Simulation summary

[rev-vdW-DF2//r2SCAN+rVV10] Mo(110) (clean surface), reaction MoCl5 → MoCl4* + Cl* at a full inhibitor layer of butylphosphonic acid (bound by BuPO3H2 → PC4H10O3* + ½ H2; 5.9 per nm²), less one molecule per cell,, lateral cell area: 1.54 nm² (remark: not checked against measurements; an unconfirmed saddle; the adsorbed precursor is ionized, so this holds only at about one per cell; the inhibitors move aside, over an unknown barrier; the reference layer relaxed to a lower form): reaction barrier from the adsorbed state = 1.41 eV
[rev-vdW-DF2] loss of one H atom from adsorbed CH2CHCHCH2O to the Ru(0001) surface, leaving CH2CHCHCHO* and H* (remark: this method missed its lab check): barrier height from the adsorbed reactant to the transition state = 0.48 eV
[HSE06-D3(BJ)//r2SCAN+rVV10] α-cristobalite SiO2(101) with single silanols (one OH per surface Si) at 4.9 per nm², reaction O-HfCl3* + MeNH2 → O-HfCl2(NHMe)* + HCl (co-reactant's ligand exchange; following O-H* + HfCl4 → O-HfCl3* + HCl; the grafted Hf is bonded to one O and one OH of the surface), 1.63 nm² slab cell (remark: r2SCAN+rVV10 missed its lab check on barriers; a lower path may exist; the saddle may be that of another motion): energy barrier measured from the adsorbed state = 1.97 eV, ETS relative to separated reactants = 0.64 eV, Ea,rev (from adsorbed products) = 0.10 eV, effective energy barrier including the desorption step (largest climb from any state to any later state) = 2.21 eV
[HSE06 ΔSCF on r2SCAN geometries] amorphous InGaZnO4, O atom (neighbours Zn at 1.89 Å (which has 4 O), Zn at 1.94 Å (3 O), In at 2.05 Å (4 O), Zn at 2.33 Å (5 O); 3.89 Å from the defect) at an O vacancy holding one H (charge -1; as H on metal; the missing O was bonded to 1 In and 3 Zn; nearest metals In at 1.4 Å, Zn at 2.2 Å, Zn at 2.4 Å, Zn at 3.0 Å and In at 3.2 Å) (remark: not checked against measurements; a learned potential made the glass; metals trap two of the electrons, and in HSE06 such forms are almost never as stable as charge +1; includes a lasting rearrangement of the glass; without the cell's charged background, about 0.2 eV higher per unit of positive charge): O 1s binding energy relative to the average for oxygen in the defect-free film = -0.84 eV